Q: What does HSE06 give for an AgPdYMg(110) slab (space group F$\bar{4}$3m, No. 216) (thickness t = 12.0 Å)?
A: The calculated band-gap energy is 0.00 eV.

Task: estimate the PBEsol result for Ag7In2Sn (space group Cm).
Answer: electronic density of states near the Fermi level (within about 0.4 eV) 0.288 states/eV per atom and highest Γ-point phonon frequency of the simulation cell 150.9 1/cm

Q: What does r2SCAN give for KHfO3 (space group C2/c)?
A: The atomic volume is 16.3 Å^3/atom.

Q: What does PBEsol give for a neutral manganese antisite on the palladium site (next to 4 Mn and 8 Pd) in AlPd$_{6}$Mn (space group P4/mmm, No. 123) (32-atom simulation cell, with respect to the elemental phases)?
A: The E$_{form}$ is 0.27 eV.

Q: What does r²SCAN-L give for Cu$_{4}$MgCa$_{2}$Si$_{3}$ (space group C222, No. 21)?
A: The electronic density of states near the Fermi level (within about 0.4 eV) is 0.405 states/eV per atom.

Task: estimate the PET-OMat-S (machine-learned potential) result for a ZnRuSrP(101) slab (space group P4/nmm, No. 129) (thickness t = 11.1 Å).
Answer: γ$_{surf}$ 0.65 J/m^2

Task: estimate the HSE06 result for an AlTi$_{4}$Sb(110) slab (space group C2/m, No. 12) (thickness t = 10.2 Å).
Answer: workfunction 2.94 eV

Task: estimate the HISS result for a neutral copper interstitial defect in VBaKF$_{6}$ (space group P3m1, No. 156) (27-atom host supercell) (remark: doubtful).
Answer: calculated maximum bandgap in the neighbourhood of the Fermi energy 1.888 eV

Task: estimate the PBEsol+DMFT result for V2Ni8AlGa (space group P-1).
Answer: largest lasting magnetic moment of any d shell in the paramagnetic regime 0.312 μB, maximum instantaneous local moment of a d shell 1.913 μB and effective mass enhancement 1.427

Q: What does PBE0 give for a neutral vacant manganese site in MnBaCO$_{3}$F$_{2}$ (space group P6$_{3}$/m, No. 176) (48-atom host supercell) (remark: doubtful)?
A: The calculated maximum bandgap in the neighbourhood of the Fermi energy is 1.219 eV.

Task: estimate the HSE06 result for a (0001)-cut slab of Zn$_{2}$Co$_{3}$Ge$_{2}$ (thickness: approx. 13 Å, indexing: ordered cell, substitution: Ag for outermost Zn).
Answer: calculated band-gap energy 0.00 eV

Q: What does LDA give for an AlAu$_{8}$(101) slab (space group I4/mmm, No. 139) (thickness t = 14.4 Å)?
A: The calculated band-gap energy is 0.00 eV.

Q: What does r2SCAN give for a MnCs$_{2}$F$_{2}$Cl$_{4}$(100) slab (space group I4/mmm, No. 139) (thickness t = 10.3 Å)?
A: The calculated band-gap energy is 0.98 eV.

Task: estimate the r2SCAN result for a neutral As vacancy (site 1 of 6) in Ga4PAs3 (space group P3m1) (48-atom cell) (remark: doubtful: the moment doesn't fit the electron count, so bands are partly filled on this k-mesh).
Answer: calculated gap between the highest occupied and lowest unoccupied levels 0.000 eV

Q: What does MACE-MPA-0 (machine-learned potential) give for Ni$_{2}$Pt$_{2}$Co (space group R3m, No. 160)?
A: The lowest zone-center optical phonon frequency (negative if imaginary) is 45.25 1/cm.

Task: estimate the GFN1-xTB (tight binding) result for Cu2ICl (space group P-4m2).
Answer: atomic volume 25.1 Å^3/atom

Q: What does r2SCAN give for Pd8Sn3 (space group C2/m)?
A: The lattice parameter along the a axis is 8.613 Å, the b is 4.042 Å, the lattice parameter c is 10.76 Å, the ρ$_{calc}$ is 11.22 g/cm^3, the mean nearest-neighbour (NN) spacing is 2.746 Å and the lattice angle β of the conventional cell is 107.5 deg.

Q: What does mBEEF give for Ge substituting for Al (next to 2 As and 2 P) in Al3PAs2 (space group I-4m2) (1 in 15)?
A: The calculated maximum bandgap in the neighbourhood of the Fermi energy is 1.794 eV and the calculated gap between the highest occupied and lowest unoccupied levels is 0.000 eV.

Q: What does r2SCAN give for Pt substituting for Al (site 1 of 2) in D022 VAl3 (space group I4/mmm) (1 in 27)?
A: The lattice parameter along the a axis is 3.754 Å, the lattice parameter c is 8.217 Å, the doped-site bond distance d$_{avg}$, averaged over the 12 nearest neighbours is 2.734 Å and the change in average atomic volume is 0.242 %.

Task: estimate the r2SCAN result for a neutral vacant gallium site (4-fold site) in Ga$_{3}$InAu$_{4}$Sr$_{2}$ (space group P$\bar{4}$m2, No. 115) (30-atom host supercell).
Answer: electronic density of states near the Fermi level (within about 0.4 eV) 0.440 states/eV per atom

Q: What does rSCAN give for carbon incorporated on the nitrogen sublattice (site 4 of 7) in Al$_{2}$B$_{5}$N$_{7}$ (space group R3m, No. 160) (doped with 14.3% carbon)?
A: The calculated maximum bandgap in the neighbourhood of the Fermi energy is 1.144 eV and the calculated gap between the highest occupied and lowest unoccupied levels is 0.000 eV.

Q: What does DD-RSH-CAM give for sodium incorporated on the tin sublattice in dicalcium stannate (space group Pbam, No. 55) (1-in-4 replacement)?
A: The calculated maximum bandgap in the neighbourhood of the Fermi energy is 1.664 eV, the calculated gap between the highest occupied and lowest unoccupied levels is 1.137 eV, the cell spin magnetic moment is 3 μB and the maximum local spin moment is 0.877 μB.
In experiments on undoped Ca2SnO4 (Pbam), the band gap is 5.05 eV.

Q: What does r2SCAN give for titanium incorporated on the cobalt sublattice in Cu$_{3}$Co$_{4}$CaO$_{12}$ (space group Im$\bar{3}$, No. 204) (1-in-8 replacement)?
A: The electronic density of states near the Fermi level (within about 0.4 eV) is 0.297 states/eV per atom, the spin polarization ratio near the Fermi energy is 11.68 %, the cell spin magnetic moment is 7 μB and the maximum local spin moment is 1.864 μB.

Q: What does r2SCAN give for a neutral vacant titanium site (site 1 of 3) in MoTi$_{3}$Si$_{4}$ (space group Pm, No. 6) (32-atom host supercell)?
A: The average nearest-neighbor outward relaxation at the defect site is -0.118 Å and the maximum host-atom displacement is 0.165 Å.

Task: estimate the HSE06+D3(BJ) result for TaSiTe (space group P4/nmm).
Answer: electronic density of states near the Fermi level (within about 0.2 eV) 0.327 states/eV per atom

Q: What does HSE06 give for a Sn$_{3}$IrCa$_{3}$(110) slab (space group C2/m, No. 12) (thickness t = 8.4 Å)?
A: The calculated band-gap energy is 0.00 eV.

Q: What does optPBE-vdW give for a (10-10) film of Ca3RhIn3Ge2 (about 13 Å thick (on the ordered crystal's own axes), with Y for the outermost Ca)?
A: The electronic density of states near the Fermi level (within about 0.2 eV) is 0.590 states/eV per atom.

Task: estimate the HSE06 result for a ZnTl$_{2}$SiTe$_{4}$(100) slab (space group I$\bar{4}$2m, No. 121) (thickness t = 8.3 Å).
Answer: calculated band-gap energy 1.31 eV

Task: estimate the PBEsol result for a (11$\bar{2}$0)-cut slab of Bi$_{2}$SnHg (t$_{film}$ ≈ 9 Å, surface ∥ parent {110}_cubic, outermost Hg → Zn).
Answer: workfunction 4.39 eV

Task: estimate the HSE06 result for Al$_{10}$Cu$_{2}$Pt$_{3}$ (space group C2/m, No. 12) (remark: doubtful).
Answer: electronic density of states near the Fermi level (within about 0.4 eV) 0.312 states/eV per atom

Q: What does vdW-DF-C09 give for a Ni$_{2}$Pd$_{3}$(110) slab (space group C2/c, No. 15) (thickness t = 8.2 Å) (remark: doubtful: it includes the strain energy of another functional's geometry)?
A: The γ$_{surf}$ is 2.38 J/m^2.

Task: estimate the r2SCAN result for SnBa$_{6}$GeO$_{2}$ (space group Fm$\bar{3}$m, No. 225).
Answer: atomic volume 31.9 Å^3/atom